formula; symmetry; theory; mean distance between the magnesium site and the 3 closest atoms [Å]
Mg4YLaCa2Si4; C2/m, monoclinic; DFT (r2SCAN); 2.662